Simulation summary

Within HSE06 on r2SCAN geometries, As dopant on the Si lattice site at the Shockley partial with 90° between its line and Burgers vector in cubic Si (space group Fd-3m) (Burgers vector 1/6⟨112⟩, line along ⟨110⟩, glide plane (111), core structure: glide set, with the single-period reconstruction, one defect per 15.4 Å of line) (remark: the same calculation in r2SCAN missed its lab check) is found to have a binding energy to the dislocation in charge state +1 (positive = attractive) of 0.15 eV.
Within DFT-r2SCAN, Al on In's site at the In core of the 90° Shockley partial in InP (space group F-43m) (Burgers vector 1/6⟨112⟩, line along ⟨110⟩, glide plane (111), core structure: glide set, with the double-period reconstruction, one defect per 16.7 Å of line) (remark: this method missed its lab check in Si) is found to have a binding energy to the dislocation in charge state 0 (positive = attractive) of 0.16 eV.
Within DFT-r2SCAN, In on Si's site at the C core of the basal 90° Shockley partial in SiC (space group P63mc) (4H polytype, Burgers vector 1/3⟨1-100⟩, line along ⟨11-20⟩, glide plane (0001), core structure: glide set, with the single-period reconstruction, one defect per 12.3 Å of line) (remark: this method missed its lab check in Si) is found to have a binding energy to the dislocation in charge state -1 (positive = attractive) of 1.12 eV and a binding energy to the dislocation in charge state 0 (positive = attractive) of 1.31 eV.
Within HSE06 on r2SCAN geometries, zinc replacing gallium at the arsenic core of the Lomer edge dislocation in cubic GaAs (space group F-43m) (Burgers vector 1/2⟨110⟩, line along ⟨110⟩, glide plane (001), core structure: 5/7 ring, one defect per 16.0 Å of line) (remark: the same calculation in r2SCAN missed its lab check in Si; includes the potential of a charged line, which depends on the cell; the crystal between the cell's cores is strongly sheared) is found to have an E_b to the dislocation (E_b > 0 attractive), E_F − E_VBM = 0.28 eV of 0.79 eV and an E_b to the dislocation (E_b > 0 attractive), E_F − E_VBM = 0.69 eV of 0.79 eV.
Within HSE06 on r2SCAN geometries, interstitial H at the Ga core of the 30° Shockley partial in GaSb (space group F-43m) (Burgers vector 1/6⟨112⟩, line along ⟨110⟩, glide plane (111), core structure: glide set, with its core atoms paired along the line, one defect per 17.3 Å of line) (remark: the same calculation in r2SCAN missed its lab check in Si; includes the potential of a charged line, which depends on the cell; an electronic state is unsure) is found to have an E_b to the dislocation (E_b > 0 attractive), E_F − E_VBM = 0.1 eV of 1.33 eV and an E_b to the dislocation (E_b > 0 attractive), E_F − E_VBM = 0.69 eV of 0.93 eV.
Mn on Ta's site at the ⟨100⟩ edge dislocation in Ta (space group Im-3m) (Burgers vector ⟨100⟩, line along ⟨011⟩, glide plane (011), one defect per 9.3 Å of line) was studied in r2SCAN on PBEsol geometries (remark: this method missed its lab check), where its defect–dislocation binding energy, positive for attraction equals 1.47 eV.
Cu_i at a perfect screw dislocation on the basal plane of hexagonal GaN (space group P6_3mc) (Burgers vector 1/3⟨11-20⟩, line along ⟨11-20⟩, core structure: shuffle set, in the middle of a six-membered ring, one defect per 12.7 Å of line) was studied in dielectric-dependent r2SCAN hybrid on r2SCAN geometries (remark: the same calculation in r2SCAN missed its lab check in Si; the core shifts or is rebuilt, so it depends on the defects' spacing), where its binding energy to the dislocation in charge state +1 (positive = attractive) equals 2.14 eV.
Zn on Ga's site at the Ga core of the 30° Shockley partial in GaP (space group F-43m) (Burgers vector 1/6⟨112⟩, line along ⟨110⟩, glide plane (111), core structure: glide set, with its core atoms paired along the line, one defect per 15.4 Å of line) was studied in DFT-r2SCAN (remark: this method missed its lab check in Si; includes the potential of a charged line, which depends on the cell), where its E_b to the dislocation (E_b > 0 attractive), E_F − E_VBM = 0.42 eV equals 0.95 eV and its E_b to the dislocation (E_b > 0 attractive), E_F − E_VBM = 1.47 eV equals -0.01 eV.